DFT (r2SCAN) run on triclinic Pr₁₀Si₆O₂₀(CN₂)N₄ (space group No. 1) finished: V/N = 13.8 Å3/atom
r2SCAN+U run on LiYVO4 (space group Pnma) finished: density = 3.91 g/cm³, signed distance to the hull of all other phases (positive above) = 91 meV per atom
PBEsol+DMFT at 600 K with a fixed double counting, paramagnetic run on tetragonal yttrium chromium iron silicide (YCrFeSi₂) (space group No. 119), double counting: fixed, kelvin: 600 finished: DMFT spectral gap in the paramagnetic state = 0.0 eV, long-time local moment from DMFT = 2.1 μ_B, instantaneous local moment (DFT+DMFT) = 2.80 μ_B
DFT (PBE) run on tetragonal Ca₃Be₄(N₃)₂N₄ (space group No. 75) finished: heat of formation = -0.63 eV atom⁻¹
DFT (r2SCAN) run on cubic yttrium copper gallium oxide (YCu₃Ga₄O₁₂) (space group No. 204) finished: calculated energy band gap = 1.68 eV
r2SCAN+rVV10, from the elastic constants run on hexagonal rubidium cadmium arsenide (RbCdAs) (space group No. 187) finished: longitudinal sound velocity vl (polycrystalline average) = 3.41 km/s, vt (polycrystal) = 1.99 km/s, Debye characteristic temperature from elastic data = 201 K
DFT (r2SCAN) run on orthorhombic rhodium gallium silicide (Rh₅Ga₂Si) (space group No. 55) finished: heat of formation = -0.68 eV atom⁻¹
DFT (r2SCAN) run on Rb3InV2O8 (space group P-3m1) finished: net spin moment = 0.00 μ_B/atom
DFT (PBE) run on orthorhombic nickel phosphide (Ni₆P) (space group No. 63) finished: net spin moment = 0.00 μ_B/atom
DFT (PBE) run on Zr6SiBi2 (space group P-62m) finished: V/N = 22.6 Å3/atom
DFT (r2SCAN) run on cubic iron osmium silicide (Fe₂OsSi) (space group No. 216) finished: density = 11.27 g/cm³, signed distance to the hull of all other phases (positive above) = -3 meV per atom, atomisation energy per atom = 5.73 eV atom⁻¹, DOS at EF = 0.46 per eV per atom
hybrid DFT (HSE06) run on trigonal MgPtTe₂Br₂ (space group No. 164) finished: calculated energy band gap = 0.00 eV
DFT (r2SCAN) run on orthorhombic potassium cobalt oxide (K₂CoO₃) (space group No. 63) finished: density = 2.86 g/cm³, atomisation energy per atom = 3.96 eV atom⁻¹
r2SCAN+rVV10 run on monoclinic scandium titanium oxide (Sc₂TiO₅) (space group No. 9) finished: net spin moment = 0.00 μ_B/atom
r2SCAN+U run on hexagonal TlMnPO₄ (space group No. 173) finished: heat of formation = -2.16 eV atom⁻¹
DFT (r2SCAN) run on CaCrF4 (space group I4/mcm) finished: density = 3.59 g/cm³, signed distance to the hull of all other phases (positive above) = 3 meV per atom, atomisation energy per atom = 5.01 eV atom⁻¹
hybrid DFT (HSE06) run on triclinic yttrium nickel chloride (Y₆NiCl₁₀) (space group No. 2) finished: calculated energy band gap = 0.83 eV
r2SCAN+U+rVV10 fit to orders run on orthorhombic CoIBr (space group No. 24), transition: Néel finished: T_N^MF (total-energy mapping) = 113 K, Curie-Weiss temperature from energy mapping = -113 K, magnon bandwidth W from a fit to the energies of magnetic configurations = 20 meV, magnon velocity from energy mapping = 8.1 km/s
r2SCAN+rVV10 run on monoclinic calcium nickel aluminum oxide (CaNi₂AlO₆) (space group No. 5) finished: density = 4.12 g/cm³, atomisation energy per atom = 5.40 eV atom⁻¹
DFT (r2SCAN) run on Cs3AcV2O8 (space group P-3m1) finished: density = 4.87 g/cm³, signed distance to the hull of all other phases (positive above) = -15 meV per atom, atomisation energy per atom = 5.46 eV atom⁻¹
r2SCAN+U run on monoclinic chromium vanadium oxide (Cr₃V₂O₁₀) (space group No. 4) finished: calculated energy band gap = 0.18 eV
DFT (r2SCAN) run on Ca2WPN5 (space group Ima2) finished: density = 5.65 g/cm³, atomisation energy per atom = 5.42 eV atom⁻¹
hybrid DFT (HSE06) run on rhombohedral KGd₄O₂N₃ (space group No. 166) finished: heat of formation = -2.06 eV atom⁻¹
DFT (PBE) run on orthorhombic V₃CrSiB₄ (space group No. 59), spin polarization neglected finished: bulk modulus B0 = 261 GPa
r2SCAN+rVV10 run on Cs2LiBiF6 (space group Fm-3m), no spin finished: V/N = 17.2 Å3/atom
DFT (r2SCAN) run on orthorhombic LaFe₂AsN (space group No. 63) finished: density = 7.29 g/cm³, signed distance to the hull of all other phases (positive above) = 3 meV per atom, atomisation energy per atom = 4.98 eV atom⁻¹, DOS at EF = 0.31 per eV per atom
DFT (r2SCAN) run on trigonal cobalt nickel gallium germanide (CoNiGa₂Ge) (space group No. 156) finished: V/N = 13.4 Å3/atom
DFT (r2SCAN) run on tetragonal intermetallic GdGa₂ (space group No. 141) finished: shear modulus μ = 54.7 GPa, modulus of elasticity = 134 GPa
r2SCAN+rVV10 run on orthorhombic La₄C₂I₅ (space group No. 71) finished: V/N = 32.4 Å3/atom
hybrid DFT (HSE06) run on rhombohedral cesium bismuth antimonide (Cs₃BiSb₆) (space group No. 161) finished: calculated smallest valence-to-conduction band separation at the same k-point = 1.71 eV
DFT (r2SCAN) run on cubic intermetallic ZrMoRu₂ (space group No. 225) finished: heat of formation = -0.11 eV atom⁻¹
PBE0 run on rhombohedral lutetium vanadium rhenium oxide (Lu₄V₃ReO₁₄) (space group No. 166) finished: net spin moment = 0.27 μ_B/atom